At the r2SCAN level, the (100) Fe6AlAsN2 surface [I-42m, no. 121] (film 7.8 angstroms in thickness) (remark: doubtful) shows a vacuum work function of 4.1 eV.

According to PBE, neutral Fe on the Ni site (Fe$_\text{Ni}$) in Fe$_6$NiPt [Fm-3m, No. 225] (32-atom host supercell) has a N(E) within ~0.4 eV of E$_F$ of 1.135 states/eV per atom, a near-E$_F$ spin polarization of -51.67 %, a net spin magnetic moment per cell of 69.22 μ_B and a maximum site-projected spin moment of 2.714 μ_B.

At the rSCAN level, a neutral Mo vacancy in MoAlB MAB phase [Cmcm] (30-atom cell) shows a N(E) within ~0.4 eV of E$_F$ of 0.296 states/eV per atom.

Experiment gives SrF2 (Fm-3m) an ionisation energy of 10.96 eV (printed as work function, Fermi energy plus half the gap). According to r2SCAN, the (111) surface plane of fluorite-type strontium fluoride (16.6-Å-thick slab) has a VBM depth below vacuum of 8.1 eV.

According to PBEsol, the (101) surface of RbFe2As2 [I4/mmm] (10.7 Å film) has a N(E) within ~0.2 eV of E$_F$ of 0.817 states/eV per atom, a near-E$_F$ spin polarization of -48.19 % and a maximum site-projected spin moment of 2.216 μ_B.

At the PBE level, Mo replacing Ti (Mo$_\text{Ti}$) in C$_2$HfTi [Pmmn, No. 59] (on 1 of 8 sublattice sites) shows a unit-cell parameter a of 3.179 angstrom, a b of 4.516 angstrom, a cell parameter along the c axis of 6.352 angstrom, a mean dopant-site bond length (CN = 6) of 2.213 angstrom and a ΔV$_{atom}$/V$_{atom}$ of -0.186 %.

At the r2SCAN level, the (100) surface plane of PdPt [P4/nmm, No. 129] (4.1-Å-thick slab) shows a vacuum work function of 5.0 eV.

According to PBEsol, a neutral Si vacancy defect (Vac$_\text{Si}$) (next to 4 Si and 4 Zr) in C49 zirconium disilicide (54-atom host supercell) has a N(E) within ~0.4 eV of E$_F$ of 0.231 states/eV per atom.